Simulation summary

Crystal & Symmetry & Theory & Result \\
\hline
PbSbF$_7$ & P2$_1$/c, monoclinic & HSE06 & theoretical minimum direct band gap 5.61 eV \\
Ca3La2Ni7 & P-3m1 & r²SCAN+rVV10 & weighted surface energy of the Wulff shape 0.85 J m⁻²; largest {hkl} Wulff area fraction 52 %; equilibrium crystal shape (ECS) flatness 2.48; crystal elongation from the Wulff construction 1; sphericity of the Wulff shape 0.81; 5 nm particle formation energy 0.020 eV atom⁻¹ \\
ThMo4Ge2 & Pnnm & r2SCAN & shear elastic modulus 76 GPa; modulus of elasticity 199 GPa \\
ZnV$_2$Si$_{21}$O$_{48}$ & C2, monoclinic & r²SCAN+rVV10 & K$_0$ 38 GPa \\